Computed values

optB88-vdW gives N substituting for C (site 3 of 6) in Sn3Si5C6Ge2 in R3m (5.56% N) (remark: doubtful: the cells may differ in a second way, such as a distortion that only some of them made, so their differences needn't come from the stated change) an average DOS within approximately ±0.4 eV of the Fermi level of 0.151 states/eV per atom.